DFT (r2SCAN) gives Sr4Cd2BiSb3 (space group Cm) a formation energy of -0.99 eV/atom. r2SCAN+D3(BJ)-ATM gives the (010) surface of CuNbO3 (space group P-1) (18.0 Å film) an ionization potential of 5.36 eV. DFT (r2SCAN) gives O substituting for N (site 5 of 7) in Sc4InGa2N7 (space group No. 107) (7.14% O) a lattice constant a of 3.168 Å, a lattice constant c of 31.31 Å, a mean distance from the doped site to its 6 nearest neighbours of 2.318 Å and a change in volume per atom of 0.488 %. DFT (r2SCAN) predicts that the (001) surface of BaSi2 (space group P4332) (11.7 Å film) has a mean distance to the nearest neighbour of 2.683 Å, a distance between the film's outermost nuclei of 10.38 Å and a shortest distance between two atoms of 2.305 Å.